First-principles data

r2SCAN-D4//ωB97X-D3(BJ) predicts that the gas-phase dissociative electron attachment e⁻ + PO2F → PO2⁻ + F (remark: not checked against measurements) has a 0 K thermochemical limit for the reaction of 1.92 eV.
r2SCAN with HSE06 band edges gives an In atom occupying an Al lattice site in magnesium aluminate spinel (Fd-3m, No. 227) (with the pure elements as reservoirs) (remark: not checked against measurements) a defect formation energy E^f for a mid-gap Fermi level of 4.68 eV and a thermodynamically stable charge state at EF = E_VBM + Eg/2 of 0.00 e.
r2SCAN+rVV10 predicts that the reaction Zr-O + NH3 → Zr-NH2 + H-O of one molecule with one Zr-O bond in ZrO2 in the amorphous state (at one 2.03 Å bond picked for a low transition state, with the attacked Zr bonded to 7 O, and the leaving O to 3 Zr at angles of 106° and 110° to the bond) (remark: barely checked against measurements; a learned potential made the glass; other bonds change too; probably about 0.2 eV too low, to judge by coupled cluster on molecules; the search is unsure in glasses with a metal; includes the molecule's move from another atom, where it may react more easily; the attacked bond doesn't fully break) has an activation barrier ΔE‡ referenced to the molecule's most stable precursor state at the bond of 0.57 eV.
RPBE predicts that Mo substituting for Ni at the Σ3 (111)[1-10] symmetric tilt grain boundary in NiAl with the CsCl structure (one solute atom per 0.57 nm²) (remark: not checked against measurements) has a min E_seg vs. substitutional solute in bulk NiAl (E_seg < 0: segregation favored) of -0.36 eV.
r2SCAN+rVV10 predicts that a free-standing wurtzite (P6_3mc) ZnO(10-10) slab with 6 cation layers (2×1 cell, with 1 × (O added as a peroxide) on each face per 34 Å² cell) (remark: not checked against measurements; the k-mesh can miss a band edge) has a χ (bulk CBM, two-surface average) of 6.02 eV.
ωB97M(2)//PBE0-D3(BJ) predicts that the gas-phase reaction SiH3(NiPr2) → SiH3 + NiPr2 (remark: not checked against measurements) has a bond dissociation enthalpy (BDE) at 298 K of 371.8 kJ/mol.
r2SCAN with a full core hole predicts that an O atom (neighbours Ga at 1.88 Å (which has 5 O), Ga at 1.94 Å (5 O), Zn at 2.13 Å (6 O), In at 2.49 Å (6 O)) in non-crystalline In–Ga–Zn oxide with [In]:[Ga]:[Zn] = 4:1:1 (defect-free, quenched sample 2, 1 eV broadening, energy scale calibrated to ZnO's measured peak) (remark: not checked against measurements; a learned potential made the glass) has a cross section at the 1st of 3 maxima in the O K-edge NEXAFS spectrum of 1.46 Mb, an absolute height of the 2nd of 3 peaks in the oxygen K-edge absorption spectrum of 0.62 Mb and a σ_peak (O K-edge XAS, peak 3 of 3) of 0.41 Mb.
r2SCAN ΔSCF on r2SCAN+rVV10 geometries gives a Si atom (bonded to H and 3 Cl, and to O of the surface) of intact adsorbed SiHCl3 on amorphous Al2O3 surface at a coverage of 7.2 OH per nm² (coverage 0.90 per nm²) (remark: its lab check passed, but had no case like this; one small patch, and a learned potential made the glass; the surface is metastable, as it has a lower form; at best metastable, as a reacted form is lower; a bond of the surface opens) a Si 2p3/2 core-electron binding energy (CEBE) from the adsorbate-free substrate's vacuum level on a scale anchored to one measured line of 108.08 eV.
transition-state theory on RPBE//r2SCAN+rVV10 predicts that the etch step (*O)3Si(OH) + HCl(g) → (*O)2SiCl(OH) + *OH (HCl breaking the Si-O back bond) on a-SiO2 with a free-OH surface coverage of 1.4 groups/nm² (at the Si that starts bonded to O at 1.62, O at 1.64, O at 1.64 and O at 1.66 Å, whose 1.66 Å bond breaks, 1.45 nm² cell) (remark: r2SCAN+rVV10 missed its lab check on barriers; one patch of a glass that a learned potential made; one site of one small amorphous model; other bonds change too; the surface is metastable, as it has a lower form) has a log10 of the reaction rate per free site in s⁻¹ from the gas phase at 1 Torr and 25 °C of -19.4, a log10 of the reaction rate per free site in s⁻¹ from the gas phase at 1 Torr and 250 °C of -10.2 and a log10 of the reaction rate per free site in s⁻¹ from the gas phase at 1 Torr and 600 °C of -5.3.
r2SCAN-D4//ωB97X-D3(BJ) gives the gas-phase dissociative electron attachment e⁻ + SiCl2(NH2)2 → SiCl(NH2)2⁻ + Cl (remark: not checked against measurements) a 0 K thermochemical limit for the reaction of 3.48 eV.
r2SCAN+rVV10 gives an unsupported 8-cation-layer (011) slab cleaved from ferroelectric o-HfO2 (Pca21) (polar axis c, 1×2 cell, with 3 × (OH⁻ added on the positive face and H⁺ added on the negative face) per 74 Å² cell) (remark: not checked against measurements; it may have no barrier to the lower form; sensitive to the arrangement of H; only metastable; the k-mesh can miss a band edge) an electron affinity (EA) based on the bulk conduction band edge, on the face with positive polarisation charge of 3.16 eV and an electron affinity from the bulk CBM at the negative polar surface of 0.93 eV.
r²SCAN predicts that the Σ75 (7-51)[11-2] symmetric tilt grain boundary in fcc Rh has a distance from the centre of the largest interstitial void to the nearest atomic nucleus of 2.01 angstrom.
rev-vdW-DF2 gives the reaction SiI3CH3* → CH3* + SiI3* on Si-terminated C49-TiSi2(021) (axes a < c < b) (remark: not checked against measurements; the surface itself rearranges; an adsorbate has partly split) a reaction energy with each species adsorbed separately of -1.06 eV.
DLPNO-CCSD(T)/CBS//B3LYP-D4 plus ωB97M-V/SMD solvation with no outer waters gives [Zr(OH)2(H2O)6]²⁺ + NH2OH = [Zr(NH2O)(OH)(H2O)5]²⁺ + 2 H2O (aqueous) (ligand, in any protonation state: hydroxylamine) (remark: not checked against measurements, and ωB97M-V/SMD's mean absolute error on binding constants is 8.1 log units) a log10(Keq) at T = 25 °C of 8.8.
ωB97M-V/C-PCM//B3LYP-D4 predicts that the aqueous cleavage of the Si-O bond of Si((CH2)3NH2)(OH)2-OSiH3 (a cluster model of a low-k film or a silane's monolayer) by OH⁻ (3 further explicit waters, etchant at 1 mol/L, associative path) (remark: this method missed its lab check; the change with temperature is unreliable) has a log10 of the pseudo-first-order Eyring rate constant per bond in s⁻¹ at 80 °C and 1 mol/L etchant of 3.8.
r2SCAN + T-matrix and Boltzmann transport predicts that a Mg atom occupying a C lattice site in 4H-silicon carbide (4H polytype, quasi-cubic (k) C site, neutral, Mg relaxed off the site, like an interstitial beside a vacancy, averaged over directions) (remark: this method missed its lab check) has a threshold defect concentration (10% decrease in lattice thermal conductivity κ_lat, 300 K) of 2.8e+18 cm^-3 and a threshold defect concentration (50% decrease in lattice thermal conductivity κ_lat, 300 K) of 4.6e+19 cm^-3.